When an isolated [100] wire in vacuum, 1.23 nm in diameter, of Ir (Fm-3m) (32 atoms per repeat) is calculated with PBEsol on rescaled r2SCAN geometries (remark: this method missed its lab check on elements' work functions), the work function is 5.11 eV.
We ran r2SCAN+rVV10 on pseudomorphic niobium on the bare (100) face of cubic-phase TaN (2 monolayers) (remark: a soft, vacancy-free slab, unlike the real crystal; the slab's layers can slide, which moves energies by 0.2 eV) and found that its work function Φ is 4.22 eV, its d_min(first layer–N_sub) is 2.24 Å, its Bader charge per atom in the first layer is 0.37 e, its abs(ms) per atom in the topmost layer, Hirshfeld partitioning is 0.01 μ_B and its Ed − EF of the surface layer is 0.67 eV.
When an isolated [110] wire in vacuum, 1.57 nm in diameter, of Cu (Fm-3m) (43 atoms per repeat) is calculated with r2SCAN meta-GGA (remark: this method missed its lab check on elements' work functions), the work function is 4.57 eV.
We ran rev-vdW-DF2 on an adlayer of CH3O on Co/Si-terminated CoSi(100) (1.17 nm² cell) (remark: the surface itself rearranges) and found that its φ (coverage 6.8 nm⁻²) is 3.41 eV and its q_Bader per adsorbate (average, 6.8 nm⁻²) is -0.78 e.
When bare Ru(0001) (0.76 nm² cell) is calculated with RPBE//r2SCAN+rVV10, the work function Φ is 4.80 eV.
We ran rev-vdW-DF2 on CHC* on Ni-terminated δ-Ni2Si(100) (b < a < c) (1.05 nm² cell) and found that its φ (coverage 6.7 nm⁻²) is 3.88 eV, its q_Bader per adsorbate (average, 6.7 nm⁻²) is -1.00 e, its φ (coverage 7.6 nm⁻²) is 3.70 eV and its q_Bader per adsorbate (average, 7.6 nm⁻²) is -1.11 e.
When initially bare Al(100), after adsorbing 3.1 Cl per nm² (1.27 nm² cell) is calculated with r2SCAN+rVV10 (remark: a rebuilt layer, which a real surface needn't reach; this method missed its lab check on level shifts), the work function Φ is 5.19 eV and the modification-induced work function change, ΔΦ is 0.77 eV.
When pseudomorphic Ni/Cu(111) (3 monolayers) is calculated with r2SCAN+rVV10, the work function Φ is 4.82 eV, the d_min(first layer–Cu_sub) is 2.50 Å, the Bader charge per atom in the first layer is -0.03 e, the abs(ms) per atom in the topmost layer, Hirshfeld partitioning is 0.83 μ_B and the Ed − EF of the surface layer is -1.80 eV.